DFT results

Compound & Space group & Case & Functional & Result \\
\hline
FrCrSe2 & R3m & As substituting for Se (site 1 of 2), 1 in 14 & DFT-r2SCAN & cell length a 3.928 angstrom; c-axis length 24.52 angstrom; mean distance between the dopant and its 3 nearest neighbours 2.530 angstrom; relative change in volume per atom 0.182 % \\
Co-Pt-Ni compound Co$_2$Pt$_2$Ni$_5$ & C2/m, monoclinic & - & DFT-r2SCAN & cell length a 10.78 angstrom; length of lattice vector b 3.631 angstrom; c-axis length 5.724 angstrom; theoretical density 12.53 g/cc; average distance from each atom to its closest neighbor 2.479 angstrom; lattice angle β of the conventional cell 108.5 degrees \\
CGe$_3$Mo$_5$ & P6$_3$/mcm, hexagonal & substitutional Si on the C site, sublattice concentration 1/4 & DFT-r2SCAN & cell length a 7.422 angstrom; c-axis length 5.404 angstrom; mean distance between the dopant and its 6 nearest neighbours 2.417 angstrom; relative change in volume per atom 2.094 % \\
sodium lithium zinc oxide NaLiZnO$_2$ & P3m1, trigonal & substitutional Cu on the Zn site, sublattice concentration 1/9 & DFT-r2SCAN & cell length a 3.279 angstrom; c-axis length 5.746 angstrom; mean distance between the dopant and its 4 nearest neighbours 1.995 angstrom; relative change in volume per atom 0.012 % \\